First-principles data

We ran r2SCAN on monoclinic LuAM (Lu4Al2O9) (space group P21/c) and found that its bulk modulus B0 is 151 GPa.
When monoclinic Al2Sr3As4 (space group C2/c) is calculated with r2SCAN+rVV10, the lattice thermal conductivity along the a axis at 300 K from the Boltzmann transport equation with r2SCAN is 2.15 W/m-K, the BTE-calculated b-direction phonon thermal conductivity κph at 300 K in r2SCAN is 2.23 W/m-K, the c-axis κ_lat at 300 K from first-principles Boltzmann transport (r²SCAN) is 1.74 W/m-K, the MFP below which phonons contribute 50% of κ_lat at 300 K (r²SCAN, BTE) is 34.9 nm, the directionally averaged lattice thermal conductivity κl at 300 K for a monoisotopic composition (Peierls–Boltzmann equation, r2SCAN) is 2.04 W/m-K and the r2SCAN BTE 4ph share of heat-carrying phonon scattering at T = 300 K is 9.0 %.
We ran r2SCAN on rhombohedral AlSc3O6 (space group R-3) and found that its lattice thermal conductivity along the most conductive direction at 300 K (BTE, r2SCAN) is 17.97 W/m-K.
When monoclinic Al2Ge2O7 (space group C2/c) is calculated with r2SCAN, the shear elastic modulus is 67 GPa and the Young's modulus is 170.6 GPa.
When hexagonal Ni12Er2As7 (space group P-6) is calculated with r2SCAN (remark: 4f moments left out), the magnetization M is 0.00 μ_B/atom.
We ran r2SCAN+D4 on trigonal SbTe (space group P-3m1) and found that its magnetization M is 0.00 μ_B/atom.
We ran r2SCAN on a rhombohedral GaHgSbTe(01-15) slab (space group R3m) and found that its surface energy γ is 0.37 J/m^2.
We ran r2SCAN+U on Li8CoO6 (space group P63cm) and found that its bulk modulus B0 is 80 GPa.
When TiPt5P (space group P4/mmm) is calculated with time-dependent r2SCAN, the main peak position of the TDDFT energy-loss function is 28.5 eV.
When orthorhombic germanium monosulfide is calculated with HSE06, the calculated Eg is 1.61 eV. When it is measured, the band gap is 1.8 eV (300 K).
We ran r2SCAN+rVV10 on orthorhombic In3Sc7 (space group Cmmm) (wavelength: 633, thickness: 10) and found that its minimum plasma frequency over polarization directions is 1.00 eV, its ratio of the second-largest to the largest principal plasma energy is 0.59, its R at 633 nm is 58 %, its −ε′/ε″ (633 nm) is 0.41, its L* colour parameter is 76 and its red–green coordinate a* is 3.
We ran BSE on r2SCAN on orthorhombic AgLa2CsS4 (space group Cmcm) (element: S, site: S1) and found that its Bethe-Salpeter exciton binding energy Eb of the first S 1s absorption peak is -0.9 eV and its sulfur K-edge XANES linear dichroic signal is 0.17 Mb.